Compound	Space group	Theory	Result
Y5Si3C	P63/mcm, #193	r2SCAN	maximum ρλ over the transport axes 65.1 ×10⁻¹⁶ Ω m²
RaMn(PO4)2	C2/m	r²SCAN+U	principal component of the electric field gradient at the radium site -25.1 ×10²¹ V/m²; Ra-site field-gradient asymmetry parameter 0.45; principal component of the electric field gradient at the manganese site -1.99 ×10²¹ V/m²; Mn-site field-gradient asymmetry parameter 0.29; Mn NQCC (absolute value) 15.9 MHz; highest Mn NQR frequency 4.69 MHz
Rb3La3CeS8	R-3m	r²SCAN+rVV10	formation enthalpy -2.14 eV per atom
Rb2TiTeSe2	C2/m, #12	r²SCAN+rVV10	average Bader volume per Rb atom 30.4 Å3; average Bader volume per Ti atom 11.6 Å3; average Bader volume per Te atom 56.5 Å3; average Bader volume per Se atom 45.0 Å3
Rb2U2ZrSe6	C2/m	r²SCAN+rVV10	occupation n_4p per Se atom 4.6; barycentre of the filled part of the Se 4p band referenced to the Fermi energy -3.46 eV
Y6SiAs2Se3	C2/m, #12	r2SCAN	yttrium 4d density of states at the Fermi energy per eV per yttrium atom 0.47; silicon 3p density of states at the Fermi energy per eV per silicon atom 0.10; arsenic 4s density of states at the Fermi energy per eV per arsenic atom 0.003; arsenic 4p density of states at the Fermi energy per eV per arsenic atom 0.068; selenium 4p density of states at the Fermi energy per eV per selenium atom 0.063
La6CoRu	R-3, #148	r2SCAN	imaginary dielectric function ε2 (interband only) at 3 eV 14; imaginary dielectric function ε2 (interband only) at 5 eV 4.5
Ca3Mg2	Fdd2	r2SCAN	reflectivity at 450 nm 67 %; reflectivity at 550 nm 78 %; reflectivity at 633 nm 81 %; reflectivity at 650 nm 81 %